{"compound": "PbGeBr4", "space_group": "C2/m", "system": "on the lattice of PbGeCl4", "method": "PBE", "remark": "doubtful", "hole eff. mass (directional harmonic avg.) [mₑ]": 0.883}
{"compound": "β-NaFeO2-type MgN2Si", "method": "PBE", "hole eff. mass (directional harmonic avg.) [mₑ]": 1.436}